* sodium chromium hafnium sulfide NaCrHfS4 (space group #10): DFT (r2SCAN) magnitude of the Cr spin magnetic moment with spin-orbit coupling 2.77 μ_B
* yttrium bismuth oxide Y2Bi2O7 (space group #4): DFT (r2SCAN) formation energy per atom -2.3 eV per atom
* lead cadmium oxide Pb3Cd2O8 (space group #12): r2SCAN shifted to the HSE06 gap RI at 589 nm (along b) 2.41, RI at 589 nm (vibration direction 28° from a) 2.45, n(589 nm) at 41° from c 2.49
* cadmium gallium chloride CdGa2Cl8 (space group #12): r2SCAN+rVV10 valence-band separation Ev1 − Ev2 0.01 eV
* CrFe8 (space group I4/mmm): DFT (r2SCAN) imaginary part of the interband dielectric function at 0.5 eV 62, imaginary part of the interband dielectric function at 0.75 eV 48, imaginary part of the interband dielectric function at 1 eV 38, imaginary part of the interband dielectric function at 1.25 eV 32, imaginary part of the interband dielectric function at 1.5 eV 30, imaginary part of the interband dielectric function at 2 eV 25
* Ca5CoO6 (space group C2/m): r2SCAN+U average cobalt spin moment with its induced spin polarisation included 3 μ_B
* TlSc2IO8 (space group Cmmm): DFT (r2SCAN) electron DOS effective mass 0.38 m_0, conduction-band effective DOS at 300 K 5.8e+18 cm⁻³, energy of the next conduction band above the lowest one 2.19 eV, mh* 2.2 m_0, density of states effective mass of holes 2.2 m_0, valence band effective density of states Nv at 300 K 8e+19 cm⁻³
* sodium cobalt protactinium oxide Na4Co3PaO8 (space group #12): r2SCAN+U mean atoms-in-molecules (AIM) basin volume for Na 7.9 Å3, mean atoms-in-molecules (AIM) basin volume for Co 9.2 Å3, mean atoms-in-molecules (AIM) basin volume for Pa 14.9 Å3, mean atoms-in-molecules (AIM) basin volume for O 14.0 Å3
* La5As4Te (space group #12): r2SCAN+rVV10 calculated fundamental gap including spin–orbit effects 0.00 eV
* intermetallic Sc4FeCo (space group #123): DFT (r2SCAN) ratio of absorption cross-section to particle volume for a small sphere suspended in water at wavelengths of 400 to 700 nm 18 μm²/μm³, ratio of absorption cross-section to particle volume for a small sphere suspended in water at wavelengths of 700 to 1350 nm 5.4 μm²/μm³
* intermetallic Sc4Ru3Rh (space group #139): DFT (r2SCAN) incompressibility 152 GPa
* strontium yttrium silver sulfide SrYAgS3 (space group #11): r2SCAN with spin–orbit coupling SOC-induced valence-band spin splitting 0.00 meV, k-linear spin-splitting coefficient of the valence band 0.00 eV Å, conduction-band spin splitting 0.00 meV, CB spin-splitting coefficient α 0.00 eV Å
* intermetallic Ca2Pt4CuGa3 (space group #115): DFT (r2SCAN) (remark: metallic, and in good metals electrons carry most of the heat) K/G 3.61, P-wave velocity VP 4.01 km s⁻¹, transverse wave speed cT 1.80 km s⁻¹, vm 2.03 km s⁻¹, Debye temperature θD 230 K, minimum lattice thermal conductivity 0.61 W/(m·K)
* barium indium oxide Ba4In2O7 (space group #63): r2SCAN+rVV10 mass per unit volume 6.10 g/cm^3
* bismuth manganese oxide Bi4Mn6O19 (space group #197): r2SCAN+U plasma energy 0.60 eV, RMS Fermi velocity 0.63 ×10⁵ m/s, ρλ 90.7 ×10⁻¹⁶ Ω m², current spin polarisation P 100 %
* yttrium copper oxide Y3CuO6 (space group #2): DFT (r2SCAN) C24 5.9 GPa, C25 -6.9 GPa, C26 8.1 GPa, C34 -11.5 GPa, C35 -25.7 GPa, C36 2.4 GPa